## LaCoIrAsP (C222)
MS-PBEl results
mean density of states in a window of roughly ±0.2 eV centred on E$_{F}$: 0.489 states/eV per atom